Task: estimate the transition-state theory on rev-vdW-DF2//r²SCAN+rVV10 result for the reaction HfCp(NMe2)3 → Hf(C5H5)(NMe2)2* + NMe2* (HfCp(NMe2)3 = (cyclopentadienyl)tris(dimethylamido)hafnium) at a full inhibitor layer of methanethiol (bound by MeSH → CH3S* + ½ H2; 8.1 per nm²), less one molecule per cell, on clean W(110) (1.48 nm² cell, gas at 10 Pa) (remark: not checked against measurements; from a constrained structure, not a true saddle; its electronic state is in doubt; the reference layer relaxed to a lower form; with estimated vibrations).
Answer: log10 k_fwd (k_fwd in s⁻¹, adsorbed reactant) at 250 °C -39.2

Q: What does transition-state theory on optB88-vdW//r²SCAN+rVV10 give for the reaction O-[C4H12NSi]* + Zr(NMe2)4 → O-Zr(NMe2)3* + [C4H12NSi]NMe2 (Zr(NMe2)4 = tetrakis(dimethylamido)zirconium) at a full inhibitor layer of bis(dimethylamino)dimethylsilane (bound by SiMe2(NMe2)2 + H* → SiC4H12N* + C2H7N; 2.1 per nm²), less one molecule per cell, on a-SiO2 with a surface OH coverage of 4.1 per nm² (1.45 nm² cell, gas at 10 Pa) (remark: not checked against measurements; one patch of a glass that a learned potential made; the reference layer relaxed to a lower form; the slab has a lower form; with estimated vibrations)?
A: The log10 k_fwd (k_fwd in s⁻¹, adsorbed reactant) at 250 °C is -4.4.

Q: What does transition-state theory on rev-vdW-DF2//r²SCAN+rVV10 give for the reaction Ru(chd)(CO)3 → Ru(chd)(CO)2* + CO* (Ru(chd)(CO)3 = tricarbonyl(1,3-cyclohexadiene)ruthenium) at a full inhibitor layer of butanal (bound by butanal → C4H7O* + ½ H2; 3.8 per nm²), less one molecule per cell, on clean Ru(0001) (1.57 nm² cell, gas at 10 Pa) (remark: not checked against measurements; from a constrained structure, not a true saddle; the inhibitors move aside, over an unknown barrier; the rate leaves out the wait in a deeper state, so may be far too fast; the top may be a constrained point on the way into the layer; with estimated vibrations)?
A: The log10 k_fwd (k_fwd in s⁻¹, adsorbed reactant) at 250 °C is 6.5.

Q: What does transition-state theory on optB88-vdW//r²SCAN+rVV10 give for the reaction [C2H3O2]* + MoCl5 → Cl* + [C2H3O2]MoCl4 at a full inhibitor layer of acetic acid (bound by AcOH + NH2* → C2H3O2* + NH3; 4.3 per nm²) on a-Si3N4 surface bearing 4.3 NH2 groups and 4.3 NH groups per nm² (1.16 nm² cell, gas at 10 Pa) (remark: not checked against measurements; an unconfirmed saddle; its edge-sharing tetrahedra may be unusually reactive; one patch of a glass that a learned potential made; the slab has a lower form; with estimated vibrations)?
A: The log10 k_fwd (k_fwd in s⁻¹, adsorbed reactant) at 400 °C is -1.1.

Q: What does transition-state theory on optB88-vdW//r²SCAN+rVV10 give for the reaction O-H* + MoO2(acac)2 → O-MoO(OH)(acac)2* (MoO2(acac)2 = bis(acetylacetonato)dioxomolybdenum) on W native oxide, modeled as a-WO3 with 4.1 OH/nm² (1.46 nm² cell, gas at 10 Pa) (remark: r2SCAN+rVV10 missed its lab check on sticking probabilities; a lower path may exist; one patch of a glass that a learned potential made; with estimated vibrations)?
A: The log10 k_fwd (k_fwd in s⁻¹, adsorbed reactant) at 250 °C is 3.0.

Task: estimate the transition-state theory on rev-vdW-DF2//r²SCAN+rVV10 result for the reaction Hf(MeCp)2Me(OMe) → Hf(MeCp)2(OMe)* + Me* (Hf(MeCp)2Me(OMe) = methoxo(methyl)bis(methylcyclopentadienyl)hafnium) at a full inhibitor layer of butanethiol (bound by BuSH → C4H9S* + ½ H2; 6.1 per nm²) on clean Cu(111) (1.48 nm² cell, gas at 10 Pa) (remark: not checked against measurements; a surface atom is drawn up, over an unknown barrier; from a constrained structure, not a true saddle; with estimated vibrations).
Answer: log10 k_fwd (k_fwd in s⁻¹, adsorbed reactant) at 250 °C -16.1

Q: What does transition-state theory on optB88-vdW//r²SCAN+rVV10 give for the reaction [C5H4N]* + Mo(NtBu)2(NMe2)2 → NMe2* + [C5H4N]Mo(NtBu)2(NMe2)* (Mo(NtBu)2(NMe2)2 = bis(tert-butylimido)bis(dimethylamido)molybdenum) at a full inhibitor layer of pyridine (bound by pyridine → C5H4N* + ½ H2; 4.5 per nm²) on TiN(100) (clean surface) (1.78 nm² cell, gas at 10 Pa) (remark: not checked against measurements; from a constrained structure, not a true saddle; with estimated vibrations)?
A: The log10 k_fwd (k_fwd in s⁻¹, adsorbed reactant) at 250 °C is -42.4.

Task: estimate the transition-state theory on rev-vdW-DF2//r²SCAN+rVV10 result for the reaction O-H* + Mo(NtBu)2(NMe2)2 → O-Mo(NtBu)2(NMe2)* + HNMe2 (Mo(NtBu)2(NMe2)2 = bis(tert-butylimido)bis(dimethylamido)molybdenum) at a full inhibitor layer of ethanol (bound by EtOH + OH* → C2H5O* + H2O; 5.4 per nm²), less one molecule per cell, on a-Al2O3 with a surface OH coverage of 7.2 per nm² (1.11 nm² cell, gas at 10 Pa) (remark: not checked against measurements; crowded by its periodic images; from a constrained structure, not a true saddle; one patch of a glass that a learned potential made; the slab has a lower form; the top may be a constrained point on the way into the layer; with estimated vibrations).
Answer: log10 k_fwd (k_fwd in s⁻¹, adsorbed reactant) at 250 °C -13.5

Q: What does transition-state theory on ωB97M-V//r²SCAN+rVV10 give for the reaction [C4H9O3P]H* + HfCp(NMe2)3 → [C4H9O3P]Hf(C5H5)(NMe2)2* + HNMe2 (HfCp(NMe2)3 = (cyclopentadienyl)tris(dimethylamido)hafnium) at a full inhibitor layer of butylphosphonic acid (bound by BuPO3H2 + OH* → PC4H10O3* + H2O; 3.3 per nm²), less one molecule per cell, on a-HfO2 with a surface OH coverage of 6.7 per nm² (1.19 nm² cell, gas at 10 Pa) (remark: not checked against measurements; from a constrained structure, not a true saddle; one patch of a glass that a learned potential made; with estimated vibrations)?
A: The log10 k_fwd (k_fwd in s⁻¹, adsorbed reactant) at 250 °C is 4.5.

Q: What does transition-state theory on optB88-vdW//r²SCAN+rVV10 give for the reaction C2H5O* + H2O → EtOH + OH* at a full inhibitor layer of ethanol (bound by EtOH → C2H5O* + ½ H2; 5.9 per nm²) on clean Mo(110) (1.54 nm² cell, gas at 10 Pa) (remark: r2SCAN+rVV10 missed its lab check on layers' densities and losses; a barrierless path may exist; includes a rearrangement of the surface; the reference surface relaxed to a lower form)?
A: The log10 k_fwd (k_fwd in s⁻¹, adsorbed reactant) at 250 °C is 13.0.

Q: What does transition-state theory on ωB97M-V//r²SCAN+rVV10 give for the reaction SiMe3(NMe2) → SiMe3* + NMe2* (SiMe3(NMe2) = (dimethylamino)trimethylsilane) on hydroxylated monoclinic ZrO2 (-111) surface with a bridging OH density of 4.5 nm⁻² (1.33 nm² cell, gas at 10 Pa) (remark: r2SCAN+rVV10 missed its lab check on sticking probabilities; includes a rearrangement of the surface; the saddle may be that of another motion; with estimated vibrations)?
A: The log10 k_fwd (k_fwd in s⁻¹, adsorbed reactant) at 250 °C is -0.7.

Task: estimate the transition-state theory on HSE06-D3(BJ)//r²SCAN+rVV10 result for the reaction O-H* + Ru(EtCp)2 → O-Ru(EtCp)* + EtCpH (Ru(EtCp)2 = bis(ethylcyclopentadienyl)ruthenium) on wz-CoO(0001) with 5.7 bridging OH nm⁻², as a model of the native oxide on cobalt (1.40 nm² cell, gas at 10 Pa) (remark: r2SCAN+rVV10 missed its lab check on sticking probabilities).
Answer: log10 k_fwd (k_fwd in s⁻¹, adsorbed reactant) at 250 °C -6.8

Q: What does transition-state theory on ωB97M-V//r²SCAN+rVV10 give for the reaction HfCp(OMe)3 → HfC8H14O3(H)* (in which the surface's O-H bond parts, with what it took from the surface in brackets; HfCp(OMe)3 = (cyclopentadienyl)trimethoxohafnium) on a-Ta2O5 with a surface OH coverage of 4.7 per nm² (1.27 nm² cell, gas at 10 Pa) (remark: r2SCAN+rVV10 missed its lab check on sticking probabilities; from a constrained structure, not a true saddle; includes a rearrangement of the surface; one patch of a glass that a learned potential made; the slab has a lower form; with estimated vibrations)?
A: The log10 k_fwd (k_fwd in s⁻¹, adsorbed reactant) at 250 °C is 11.3.

Task: estimate the transition-state theory on optB88-vdW//r²SCAN+rVV10 result for the reaction [C6H15O3Si]* + Ru(tmm)(CO)3 → [C6H15O3Si]Ru(tmm)(CO)2* + CO (Ru(tmm)(CO)3 = tricarbonyl(trimethylenemethane)ruthenium) at a full inhibitor layer of trimethoxy(propyl)silane (bound by Si(nPr)(OMe)3 → SiC6H15O3* + ½ H2; 1.8 per nm²) on bare Pt(111) (1.67 nm² cell, gas at 10 Pa) (remark: not checked against measurements; an unconfirmed saddle; with estimated vibrations).
Answer: log10 k_fwd (k_fwd in s⁻¹, adsorbed reactant) at 250 °C -4.7

Task: estimate the transition-state theory on optB88-vdW//r²SCAN+rVV10 result for the reaction Hf(NMe2)4 → C8H23HfN4* + H* (by C-H scission; Hf(NMe2)4 = tetrakis(dimethylamido)hafnium) at a full inhibitor layer of aniline (bound by aniline → C6H6N* + H*; 4.5 per nm²), less one molecule per cell, on bare TiSi2(001) in the C54 phase (1.57 nm² cell, gas at 10 Pa) (remark: not checked against measurements; other bonds change too; the inhibitors move aside, over an unknown barrier; the slab has a lower form; with estimated vibrations).
Answer: log10 k_fwd (k_fwd in s⁻¹, adsorbed reactant) at 250 °C -12.0